First-principles data

Calculations on the hafnium silicide Hf<sub>8</sub>Si (I4/mmm) with LDA yield an E<sub>form</sub> of -0.15 eV atom⁻¹.